DFT results

At the HSE06 on r2SCAN geometries level, a Ga atom (neighbours O at 1.87, 1.92, 1.92, 1.94 and 1.96 Å; nearest metal Ga at 2.84 Å; 4.3 Å from the defect) at interstitial H (charge 0; as a hydroxyl; nearest metals Ga at 2.1 Å, Ga at 2.4 Å, Ga at 2.6 Å, Ga at 2.9 Å and Ga at 3.4 Å) in Ga$_{2}$O$_{3}$ in the amorphous phase (remark: a learned potential made the glass; this form is never the stable one in HSE06) shows a s-orbital spin population in the atom's PAW sphere of 0.002 electrons, an α minus β p-electron population in the atom's PAW sphere of 0.000 electrons and a l = 2 spin population in the atom's PAW augmentation sphere of 0.001 electrons. According to LAK on r2SCAN geometries, an O atom (bonded to 1 In, 1 Ga and 1 Zn; 2.83 Å from the defect) at an O vacancy (charge 0; the missing O was bonded to 4 In; nearest metals In at 1.9 Å, In at 2.2 Å, In at 2.6 Å, In at 2.7 Å and Zn at 3.2 Å) in amorphous In-Ga-Zn oxide (In:Ga:Zn = 2:1:1) (remark: such values missed their lab check; a learned potential made the glass) has a ¹⁷O C_Q of 5.10 MHz. At the PBE0-D3(BJ) level, the gas-phase reaction Ta(CF3)F4 → Ta(CF3)F3 + F shows a bond dissociation enthalpy (BDE) at 298 K of 557.9 kJ/mol and a reaction entropy at a temperature of 298 K and a pressure of 1 bar of 150 J/(mol K). According to DD-PBE0, oxygen interstitial (O_i) in a-In-Ga-Zn-O with In:Ga:Zn = 1:3:2 (at a site where it rests at charge 0 as a peroxide ion, with O bonded to Ga at 1.92 Å, Zn at 2.12 Å, and O bonded to Ga at 1.89 Å, Zn at 2.00 Å) (remark: a learned potential made the glass; not checked against measurements, and a related check on crystals missed; a single hole may be bound too weakly; one site in one model) has a charge-state transition level (0/-1) under the CBM of 1.19 eV, a charge-state transition level (-1/-2) under the CBM of 1.96 eV, an acceptor ionization energy (0/-1) of 2.77 eV and a charge-state transition level (-1/-2) referenced to the VBM of 2.00 eV. At the rev-vdW-DF2//r2SCAN+rVV10 level, the reaction [C2H3O2]* + Ru(tmm)(CO)3 → [C2H3O2]Ru(tmm)(CO)2* + CO (Ru(tmm)(CO)3 = tricarbonyl(trimethylenemethane)ruthenium) at a full inhibitor layer of acetic acid (bound by AcOH + OH* → C2H3O2* + H2O; 6.7 per nm²), less one molecule per cell, on amorphous HfO2 with 6.7 OH per nm² (1.19 nm² cell) (remark: not checked against measurements; an unconfirmed saddle; one patch of a glass that a learned potential made) shows an apparent barrier (transition state vs. separated reactants) of 1.32 eV and an energy barrier with respect to the adsorbed state of 1.79 eV. According to PBE0-D3(BJ)/SMD//B3LYP-D4, the aqueous reaction between the OH⁻ anion and Ge(OH)$_{3}$-Cl that breaks the Ge–Cl bond (3 further explicit waters, etchant at 1 mol/L, associative path) (remark: this method missed its lab check; in ωB97M-V/SMD it lies below a neighboring minimum, so is no barrier from that side) has a relative Gibbs energy of TS1 (Ge-O formation, 25 °C, separated reactants taken as zero) of 9.0 kJ/mol, a free energy of the hydrogen-transfer transition state TS2 with respect to the isolated reactants at 25 °C of 11.3 kJ/mol and a free energy of TS3 with respect to the isolated reactants at 25 °C for Ge–Cl bond cleavage with 2 hydrogen transfers of 6.1 kJ/mol. According to r2SCAN+rVV10, Hf$_{0.5}$Zr$_{0.5}$O$_{2}$, polar orthorhombic phase (Pca21) ((001) film at -1% biaxial strain, one quasi-random Hf16Zr16O64 cell) has a mean q$_{B}$(Hf) of 2.73 e, a mean q$_{B}$(Zr) of 2.69 e and a mean q$_{B}$(O) of -1.35 e. At the HSE06 level, N on O's site in amorphous In-Zn oxide (In:Zn = 1:1) (at an O site originally bonded to Zn at 1.97 Å, Zn at 1.98 Å, Zn at 2.02 Å, In at 2.21 Å) (remark: a learned potential made the glass; not checked against measurements, and a related check on crystals missed; one site in one model) shows a V_O filling energy per ½N$_{2}$ (charge 0 vacant, -1 occupied, ε$_{F}$ at the CBM, negative if energy is released) of 0.39 eV and a V_O filling energy per ½N$_{2}$ (charge +2 vacant, -1 occupied, ε$_{F}$ at the CBM, negative if energy is released) of 1.33 eV. According to HSE06 on r2SCAN geometries, an O atom (bonded to 2 Ga; 3.75 Å from the defect) at interstitial H (charge +1; as a hydroxyl; nearest metals Ga at 2.5 Å, Zn at 2.6 Å, Ga at 2.8 Å, Ga at 3.4 Å and Zn at 3.5 Å) in amorphous Ga-Zn oxide (Ga:Zn = 5:1) (remark: such values missed their lab check; a learned potential made the glass; includes a lasting rearrangement of the glass) has a ¹⁷O C_Q of -5.41 MHz. At the DD-PBE0 on HSE06 geometries level, the complex formed by nitrogen replacing oxygen and nitrogen replacing oxygen (N$_{\mathrm{O}}$–N$_{\mathrm{O}}$) in corundum (alumina) (charge -1, spin 1/2, about C1 symmetry, nucleus: Al with 5 O at 1.87 to 2.01 Å and 1 N at 1.98 Å, 1.98 Å from the atom with the most spin) shows a Voronoi atomic spin population ρ of 0.009 electrons. According to optB88-vdW//rev-vdW-DF2, Al(CH$_{3}$CH(CH$_{2}$)CH$_{3}$)Cl bound to the mixed Al–Co termination of CoAl(110) (remark: the same calculation in rev-vdW-DF2 missed its lab check) has a formation energy relative to Al(s), CH$_{4}$(g), HCl(g) and H$_{2}$(g) of -0.64 eV. According to r2SCAN+rVV10, Si_2O≡Si dangling bond near the Si(001)/HfO$_{2}$ interface (0.6 Å into the Si from interface 2, the lower (001) face of Si against HfO2, total charge 0, reaction: Si• + NH3 → Si-NH2 + H) (remark: one path at one site in one model; the bonds that change differ from those named; the released atom ends up bonded, not free; not checked against measurements) has an E$_{TS}$ − E(DB⁰) − E(NH$_{3}$, gas) of -0.07 eV and a ΔE$_{FS}$ vs. DB⁰ + NH$_{3}$(g) of -0.61 eV.